DFT results

| Compound | Theory | Remark | Common logarithm of the rate constant of the forward reaction in s⁻¹ per site, at 200 °C and unit coverages | Common logarithm of the rate constant of the forward reaction in s⁻¹ per site, at 300 °C and unit coverages | Common logarithm of the rate constant of the forward reaction in s⁻¹ per site, at 400 °C and unit coverages | log10(k_rev/s⁻¹) at 300 °C, per site at unit coverages |
|---|---|---|---|---|---|---|
| conversion of surface-bound cyclo[C(CH₂CH₃)CCHCHCH] to cyclo[C(CHCH₃)CCHCHCH] by O adatoms, with OH* as co-product, on Ru(101̄5) | harmonic transition-state theory on r2SCAN+rVV10//rev-vdW-DF2 | the same calculation in rev-vdW-DF2 missed its lab check on barriers | 0.6 | 2.8 | 4.3 | 3.2 |